DFT results

amorphous indium gallium zinc oxide with an atomic ratio of In:Ga:Zn = 5:1:6, O atom (bonded to 2 In and 2 Zn; 3.45 Å from the defect) at interstitial H (charge +1; as a hydroxyl; nearest metals In at 2.5 Å, In at 2.7 Å, In at 2.7 Å, Zn at 2.8 Å and Zn at 3.0 Å)
functional: r2SCAN meta-GGA
remark: not checked against measurements; a learned potential made the glass; without the cell's charged background, about 0.2 eV higher per unit of positive charge; with the core hole its sign may differ
O 1s binding energy shift in the initial-state approximation, relative to the O mean in the pristine film: -0.34 eV
O 1s binding energy shift without final-state effects, relative to the same atom in the absence of the defect: -0.20 eV

gas-phase dissociation of the weakly bound complex CH$_2$Br$_2$⁻ into CHBr$_2$ and H⁻
functional: ωB97M-V//ωB97X-D3(BJ)
remark: not checked against measurements
ΔE$_{diss}$(0 K): 4.23 eV